Computed values

| crystal | system | method | remark | result |
|---|---|---|---|---|
| single-silanol-terminated (101) surface of α-cristobalite SiO2 with a hydroxyl density of 4.9 nm⁻² | etch step (*O)3SiCl + H2O(g) → (*O)3Si(OH) + HCl(g) (H2O replacing Cl), A_cell = 1.63 nm² | HSE06-D3(BJ)//r2SCAN+rVV10 with a ωB97M-V cluster correction | r2SCAN+rVV10 missed its lab check on barriers; a higher saddle may lie on the way | reaction barrier measured from the adsorbed initial state 1.11 eV; barrier height relative to the separated reactants 0.38 eV; activation energy of the reverse reaction starting from the adsorbed products 0.93 eV |
| otherwise H-covered GaN(0001) | reaction In(CH3)3(g) + NH2* → NH(In(CH3)2)* + CH4(g) (exchange with a surface group; the two bonds swap partners) at a surface Ga atom, H on three top atoms in four, a neighbouring Ga bears H, 1.05 nm² cell | ωB97M-V//r2SCAN+rVV10 | not checked against measurements; a higher saddle may lie on the way; the saddle covers only a later part of the step; the surface rearranged as it relaxed | E_a from an intermediate 2.00 eV; transition state energy with respect to the isolated reactants -0.86 eV; reverse barrier from an intermediate 0.77 eV; overall energy barrier including desorption (largest rise from any state to a later one) 2.00 eV |